{"formula": "P at the Σ7 symmetric tilt GB with (321) boundary plane and [1̄11] rotation axis in fcc Rh", "case": "most stable site, one solute atom per 0.81 nm²", "xc": "r2SCAN meta-GGA", "smallest P-Rh spacing around the P solute [Å]": 2.24, "net atomic charge of the P solute (Bader) [e]": 0.15, "Voronoi cell volume of the P solute [Å^3]": 10.7}
{"formula": "gaseous Ru(NH2)2", "case": "name: diamidoruthenium", "xc": "ωB97M-V//ωB97X-D3(BJ)", "remark": "a ground state's spin is unsure", "Ru 4d contribution to the orbital from which the electron is removed in vertical ionisation [%]": 45, "Ru 5s contribution to the orbital from which the electron is removed in vertical ionisation [%]": 32, "N 2p contribution to the orbital from which the electron is removed in vertical ionisation [%]": 19, "root-mean-square orbital radius r_rms of the electron removed by vertical ionization [Å]": 1.6}
{"formula": "CCN(a) → C2(a) + N(a) on the Si-terminated (101̄2) face of TaSi₂", "xc": "rev-vdW-DF2", "remark": "this method missed its lab check; the surface itself rearranges", "activation energy (Ea) relative to the adsorbed reactant state [eV]": 1.18}
{"formula": "a-HfO₂ with an OH site density of 6.7 sites/nm²", "case": "H2O adsorbed on a full inhibitor layer of chlorotrimethylsilane (bound by SiMe3Cl + H* → SiC3H9* + HCl; 2.5 per nm²), 1.19 nm² cell, gas at 10 Pa", "xc": "transition-state theory on ωB97M-V//r2SCAN+rVV10", "remark": "r2SCAN+rVV10 missed its lab check on layers' densities and losses; one patch of a glass that a learned potential made", "lg θeq for molecular adsorption at 250 °C, with no reactions considered": -3.0}